* wurtzite Al0.75Sc0.25N with 2.08% Ca and 2.08% Zr on the cation sublattice, stress-free, Al34Sc12ZrCaN48 SQS supercell, one configuration: r2SCAN+rVV10 mean Born effective charge of Al (perpendicular to c) 2.62 e, mean Born effective charge of Al (along c) 2.72 e, mean Born effective charge of Sc (perpendicular to c) 3.00 e, mean Born effective charge of Sc (along c) 3.28 e, mean Born effective charge of Ca (perpendicular to c) 2.17 e, mean Born effective charge of Ca (along c) 2.17 e
* tetragonal (P42/nmc) ZrO2 with Al on 12.5% of the cation sites and compensating vacancies on 3.12% of the O sites, stress-free, one quasi-random Zr28Al4O62 cell: r2SCAN+rVV10 (remark: the tetragonal cell is distorted, and is tetragonal only on average) mean Born effective charge of Al 3.19 e, mean Born effective charge of Zr 5.29 e, mean Born effective charge of O -2.59 e
* wurtzite Al0.75Sc0.25N doped with Mg on 12.5% of cation sites and charge-compensated by vacancies on 4.17% of the N sites, stress-free, Al30Sc12Mg6N46 SQS supercell, one configuration: r2SCAN+rVV10 mean Born effective charge of Al (perpendicular to c) 2.55 e, mean Born effective charge of Al (along c) 2.63 e, mean Born effective charge of Mg (perpendicular to c) 1.84 e, mean Born effective charge of Mg (along c) 1.87 e, mean Born effective charge of Sc (perpendicular to c) 3.01 e, mean Born effective charge of Sc (along c) 3.39 e
* wz-Al0.75Sc0.25N with Ge and compensating vacancies on 6.25% and 2.08% of the cation lattice sites, respectively, stress-free, Al32Sc12Ge3N48 SQS supercell, one configuration: r2SCAN+rVV10 mean Born effective charge of Al (perpendicular to c) 2.62 e, mean Born effective charge of Al (along c) 2.72 e, mean Born effective charge of Sc (perpendicular to c) 3.00 e, mean Born effective charge of Sc (along c) 3.29 e, mean Born effective charge of Ge (perpendicular to c) 3.13 e, mean Born effective charge of Ge (along c) 3.39 e
* wurtzite AlN with 8.33% In and 8.33% Y on the cation sublattice, stress-free, Al40In4Y4N48 SQS supercell, one configuration: r2SCAN+rVV10 mean Born effective charge of Al (perpendicular to c) 2.57 e, mean Born effective charge of Al (along c) 2.69 e, mean Born effective charge of In (perpendicular to c) 2.68 e, mean Born effective charge of In (along c) 2.90 e, mean Born effective charge of Y (perpendicular to c) 3.18 e, mean Born effective charge of Y (along c) 3.40 e
* O-doped wurtzite AlN with O on 6.25% of anion sites and charge-compensating vacancies on 2.08% of cation sites, +2% biaxially strained (0001) film, modeled with a cell of Al47N45O3: r2SCAN+rVV10 mean Born effective charge of Al (perpendicular to c) 2.54 e, mean Born effective charge of Al (along c) 2.71 e, mean Born effective charge of N (perpendicular to c) -2.52 e, mean Born effective charge of N (along c) -2.65 e, mean Born effective charge of O (perpendicular to c) -2.01 e, mean Born effective charge of O (along c) -2.57 e
* wurtzite AlN with 12.5% Zn and 12.5% Ti on the cation sublattice, stress-free, Al36Zn6Ti6N48 SQS supercell, one configuration: r2SCAN+rVV10 mean Born effective charge of Al (perpendicular to c) 2.64 e, mean Born effective charge of Al (along c) 2.78 e, mean Born effective charge of Ti (perpendicular to c) 3.46 e, mean Born effective charge of Ti (along c) 3.88 e, mean Born effective charge of Zn (perpendicular to c) 1.80 e, mean Born effective charge of Zn (along c) 2.02 e
* wurtzite AlN with 33.3% Ca and 16.7% V on the cation sublattice, stress-free, Al24Ca16V8N48 SQS supercell, one configuration: r2SCAN+rVV10 mean Born effective charge of Al (perpendicular to c) 2.73 e, mean Born effective charge of Al (along c) 2.71 e, mean Born effective charge of V (perpendicular to c) 3.37 e, mean Born effective charge of V (along c) 3.17 e, mean Born effective charge of Ca (perpendicular to c) 2.25 e, mean Born effective charge of Ca (along c) 2.30 e